First-principles data

With HSE06 ΔSCF, we obtain for an O atom (bonded to 3 Sn at 2.04 to 2.11 Å; 5.7 Å into the rutile SnO2 from the interface) in a stack of amorphous SiO2 on rutile SnO2(101) (remark: atoms' shifts narrowly missed their lab check; one small model of the interface) a core-level O 1s binding-energy shift (relative to the mean line inside the rutile SnO2) of -0.20 eV.

Calculations on the aqueous oxidation of the Si-Si bond of Si(SiH3)F2-SiH3 (a cluster model of silicon) by peracetic acid with HF (microsolvated by 3 additional waters, 1 M etchant with its components preassociated, oxidation via a stepwise route) with ωB97M-V/SMD//B3LYP-D4 (remark: this method missed its lab check) yield an electronic energy change on forming the reactant complex from the isolated reactants of -33.3 kJ mol⁻¹, an electronic energy of TS1 (Si–O bond formation and H transfer) relative to the separated reactants of -19.0 kJ mol⁻¹, a ΔEel(separated reactants → intermediate adduct) of -27.2 kJ mol⁻¹, an electronic energy of the second transition state relative to the separated reactants (Si-O forms, Si-Si breaks, O-O breaks and H transfer) of 1.9 kJ/mol and a relative electronic energy of the product complex (separated reactants set to zero) of -613.9 kJ mol⁻¹.

With r2SCAN, we obtain for Ca on Ga's site in wurtzite GaN (P63mc) (net spin 1 μB at charge 0 and 0 μB at charge -1) (remark: such energies were too low in their lab check) a vertical optical emission energy, conduction band to defect, charge 0 before capture of 1.99 eV and an E_abs for hole photoemission to the valence band from q = 0 (vertical) of 0.38 eV.

Calculations on TaI₂* dissociation to TaI* + I* over ε-TaN(10-11) with N termination with harmonic transition-state theory on RPBE//rev-vdW-DF2 yield a log10 kf(200 °C) in s⁻¹ of 12.8, a log10 kf(300 °C) in s⁻¹ of 12.8, a log10 kf(400 °C) in s⁻¹ of 12.7 and a log10(k_rev/s⁻¹) at 300 °C, per site at unit coverages of 8.5.

Calculations on an interstitial N2 molecule in amorphous In-Ga oxide (In:Ga = 1:5) (Fermi level at the conduction band minimum, against N2 gas) with HSE06 (relaxed in HSE06) (remark: a learned potential made the glass; not checked against measurements; without dispersion) yield a std. dev. of E_form over sites bordering voids at charge 0 of 0.37 eV.

Calculations on the reaction Si-C + H2O → Si-OH + H-C of one molecule with one Si-C bond in amorphous hydrogenated silicon carbide (a-SiC:H) containing 42 at.% hydrogen (Si₄₀C₄₄H₆₀ model) (at one 1.91 Å bond picked for a low product, with the attacked Si bonded to 1 H and 3 C, and the leaving C to 1 H and 3 Si at angles of 101°, 103° and 131° to the bond, at the transition state) with r²SCAN+rVV10 (remark: the glass is a bond-switching model) yield a magnitude of the imaginary frequency with all other glass atoms fixed of 276 1/cm, a r(Si_attacked–C_leaving) of 2.66 Å, a separation between the Si under attack and the incoming molecule's O of 1.92 Å, an internuclear distance r from the transferred H to the O of the attacking molecule of 1.02 Å and a distance between the leaving-group carbon and the transferring hydrogen of 1.79 Å.

With RPBE on rescaled r²SCAN geometries, we obtain for F trapped at a vacancy of Ru in Ru2Al3 (I4/mmm) (F next to 5 Al) (remark: not checked against measurements) a vacancy trapping energy of interstitial fluorine neglecting zero-point energy (positive when trapping is favorable) of 2.96 eV and an Eb(F–vacancy) for interstitial F (positive = bound, incl. r²SCAN ZPE) of 2.98 eV.

Calculations on zirconium on the aluminum site (Zr_Al) in wurtzite AlN (minimum-energy configuration at every charge state) with DD-r²SCAN (remark: not checked against measurements) yield a lowest of the three principal elastic dipole components, charge -1, Fermi level pinned to the VBM (positive = lattice dilation) of 3.9 eV, a middle principal elastic dipole moment at charge -1, Fermi level at VBM (sign convention: positive expands the crystal) of 22.5 eV and a largest principal value of the elastic dipole tensor in charge state -1 with the Fermi level at the VBM (positive for lattice expansion) of 22.5 eV.